Simulation summary

formula & theory & remark & result \\
\hline
osmium(0001) on top of magnesium fluoride (101) & r2SCAN+rVV10 & this method failed a lab check: a work of adhesion's change between two substrates & work of separation W_sep 0.66 J m⁻²; work of adhesion (capped at twice the metal surface energy) 0.66 J m⁻²; contact angle (CA) 145 ° \\
gallium antimonide (110) on top of lanthanum hafnate (110) & r2SCAN+rVV10 & - & work of separation W_sep 0.50 J m⁻²; shortest nearest-neighbor distance across the interface 1.89 angstrom; interface dipole 1.37 eV \\
bilayer CoBr2 & r2SCAN+rVV10 & - & ideal work of separation 0.214 J m⁻²; shear stiffness 10.3 GPa/nm; gap between the layers' outermost nuclei 3.254 angstrom \\
silver(001) on top of PtCoO2(01−12) & r2SCAN+rVV10 & - & work of separation W_sep 1.64 J m⁻²; work of adhesion (capped at twice the metal surface energy) 1.64 J m⁻²; contact angle (CA) 74 °; interfacial spacing d 1.95 angstrom \\
Pd13Te3(110) on top of aluminum antimonide (110) & r2SCAN+rVV10 & this method failed a lab check: work of separation & work of separation W_sep 2.19 J m⁻² \\
P-3m1 Ti2O(10-10) on Cmcm Ta3N5(110) & r2SCAN+rVV10 & this method failed a lab check: work of separation & work of separation W_sep 4.18 J m⁻² \\
zinc aluminate (100) on top of copper zinc germanium selenide (001) & r2SCAN+rVV10 & - & work of separation W_sep 1.12 J m⁻²; shortest nearest-neighbor distance across the interface 1.89 angstrom; interface dipole 1.09 eV \\
scandium trialuminide (110) on top of cubic lanthanum oxide (110) & r2SCAN+rVV10 & this method failed a lab check: work of separation & work of separation W_sep 1.83 J m⁻² \\